We ran DFT-r2SCAN on a freestanding 0.59-nm-thick (001)-oriented thin film of NbAs (I41md, no. 109) (4 atomic planes, top and bottom surfaces differ, upper one terminated by Nb) (remark: magnetic here, unlike the bulk, perhaps spuriously) and found that its largest atomic moment, m_max is 1.27 μ_B, its algebraically smallest magnetic moment on any atom (largest moment defined as positive) is -0.05 μ_B and its signed sum of atomic magnetic moments in the 4-atom cell is 1.29 μ_B.
We ran DFT-r2SCAN on an unsupported nanowire of diameter 1.23 nm with its axis along [2-1-10], made of Os (P63/mmc, no. 194) (23-atom repeat unit) (remark: magnetic here, unlike the bulk, perhaps spuriously; functionals differ widely on its moments; its moments gain little, and may vanish with more k-points) and found that its largest atomic moment, m_max is 0.26 μ_B, its algebraically smallest magnetic moment on any atom (largest moment defined as positive) is -0.07 μ_B and its signed sum of atomic magnetic moments in the 23-atom cell is 0.68 μ_B.
When a free-standing 0.56 nm diameter [10-10] nanowire of Co (P63/mmc) (10 atoms per repeat) is calculated with r²SCAN on rescaled PBEsol geometries (remark: a lower magnetic state may have been missed), the largest atomic moment, m_max is 2.10 μ_B, the algebraically smallest magnetic moment on any atom (largest moment defined as positive) is 1.95 μ_B and the signed sum of atomic magnetic moments in the 10-atom cell is 20.12 μ_B.
We ran PBEsol on rescaled r²SCAN geometries on an unsupported nanowire of diameter 0.57 nm with its axis along [111], made of Nb (Im-3m, no. 229) (4-atom repeat unit) and found that its largest atomic moment, m_max is 0.14 μ_B, its algebraically smallest magnetic moment on any atom (largest moment defined as positive) is 0.08 μ_B and its signed sum of atomic magnetic moments in the 4-atom cell is 0.44 μ_B.
We ran DFT-r2SCAN on a free-standing 1.09 nm diameter [110] nanowire of Ta (Im-3m) (24 atoms per repeat) (remark: magnetic here, unlike the bulk, perhaps spuriously; functionals differ widely on its moments) and found that its largest atomic moment, m_max is 0.48 μ_B, its algebraically smallest magnetic moment on any atom (largest moment defined as positive) is -0.48 μ_B and its signed sum of atomic magnetic moments in the 24-atom cell is 0.00 μ_B.
When an unsupported nanowire of diameter 0.83 nm with its axis along [100], made of Rh (Fm-3m, no. 225) (15-atom repeat unit) is calculated with RPBE on rescaled r²SCAN geometries (remark: functionals differ widely on its moments), the largest atomic moment, m_max is 0.90 μ_B, the algebraically smallest magnetic moment on any atom (largest moment defined as positive) is 0.39 μ_B and the signed sum of atomic magnetic moments in the 15-atom cell is 10.30 μ_B.
We ran DFT-r2SCAN on a freestanding 1.83-nm-thick (111)-oriented thin film of TiN (Fm-3m, no. 225) (15-atomic-layer slab with two Ti-terminated surfaces) (remark: magnetic here, unlike the bulk, perhaps spuriously) and found that its largest atomic moment, m_max is 0.49 μ_B, its algebraically smallest magnetic moment on any atom (largest moment defined as positive) is -0.12 μ_B and its signed sum of atomic magnetic moments in the 15-atom cell is 0.78 μ_B.
We ran RPBE on rescaled PBEsol geometries on an unsupported nanowire of diameter 0.85 nm with its axis along [110], made of CoAl (Pm-3m, no. 221) (20-atom Al10Co10 repeat unit) and found that its largest atomic moment, m_max is 1.39 μ_B, its algebraically smallest magnetic moment on any atom (largest moment defined as positive) is -1.19 μ_B and its signed sum of atomic magnetic moments in the 20-atom cell is 1.40 μ_B.
We ran RPBE on rescaled PBEsol geometries on an unsupported nanowire of diameter 0.73 nm with its axis along [111], made of Pt (Fm-3m, no. 225) (19-atom repeat unit) and found that its largest atomic moment, m_max is 0.58 μ_B, its algebraically smallest magnetic moment on any atom (largest moment defined as positive) is 0.13 μ_B and its signed sum of atomic magnetic moments in the 19-atom cell is 3.70 μ_B.
When a freestanding 1.76-nm-thick (001)-oriented thin film of TaAs (I41md, no. 109) (12 atomic planes, top and bottom surfaces differ, upper one terminated by Ta) is calculated with DFT-r2SCAN (remark: magnetic here, unlike the bulk, perhaps spuriously), the largest atomic moment, m_max is 0.82 μ_B, the algebraically smallest magnetic moment on any atom (largest moment defined as positive) is -0.03 μ_B and the signed sum of atomic magnetic moments in the 12-atom cell is 0.87 μ_B.
When an unsupported nanowire of diameter 0.44 nm with its axis along [100], made of Mo (Im-3m, no. 229) (3-atom repeat unit) is calculated with PBEsol on rescaled r²SCAN geometries (remark: partly reconstructed from the ideal cut), the largest atomic moment, m_max is 0.07 μ_B, the algebraically smallest magnetic moment on any atom (largest moment defined as positive) is -0.01 μ_B and the signed sum of atomic magnetic moments in the 3-atom cell is 0.13 μ_B.
When a free-standing 1.22 nm diameter [0001] nanowire of Ru (P63/mmc) (37 atoms per repeat) is calculated with RPBE on rescaled r²SCAN geometries (remark: functionals differ widely on its moments), the largest atomic moment, m_max is 0.81 μ_B, the algebraically smallest magnetic moment on any atom (largest moment defined as positive) is -0.80 μ_B and the signed sum of atomic magnetic moments in the 37-atom cell is 1.34 μ_B.
When an unsupported nanowire of diameter 0.41 nm with its axis along [110], made of TaP (I41md, no. 109) (4-atom Ta2P2 repeat unit) is calculated with RPBE on rescaled r²SCAN geometries, the largest atomic moment, m_max is 0.67 μ_B, the algebraically smallest magnetic moment on any atom (largest moment defined as positive) is -0.66 μ_B and the signed sum of atomic magnetic moments in the 4-atom cell is 0.01 μ_B.
We ran DFT-r2SCAN on a free-standing 0.21 nm thick (001) film of TiSi2 (Fddd) (with a the shortest axis and c the longest, 1 atomic layer) (remark: magnetic here, unlike the bulk, perhaps spuriously) and found that its largest atomic moment, m_max is 1.42 μ_B, its algebraically smallest magnetic moment on any atom (largest moment defined as positive) is 0.01 μ_B and its signed sum of atomic magnetic moments in the 3-atom cell is 1.44 μ_B.
When a freestanding 1.76-nm-thick (11-20)-oriented thin film of TaN (P-6m2, no. 187) (12-atomic-layer-thick film) is calculated with RPBE on rescaled r²SCAN geometries, the largest atomic moment, m_max is 0.35 μ_B, the algebraically smallest magnetic moment on any atom (largest moment defined as positive) is 0.00 μ_B and the signed sum of atomic magnetic moments in the 24-atom cell is 0.90 μ_B.
We ran DFT-r2SCAN on cleavage on the (01-12) plane of AlN (P63mc) (wurtzite structure, a corrugated cut whose sides interlock by 0.61 Å, with N outermost on both sides) (remark: this cut was chosen for its relaxed work, and a flat one may break fewer bonds) and found that its largest site magnetic moment with the two halves pulled rigidly apart by 1.9 Å is 0.49 μ_B, its largest site magnetic moment with the two halves pulled rigidly apart by 2.6 Å is 0.53 μ_B and its largest site magnetic moment with the two halves pulled rigidly apart by 3.6 Å is 0.70 μ_B.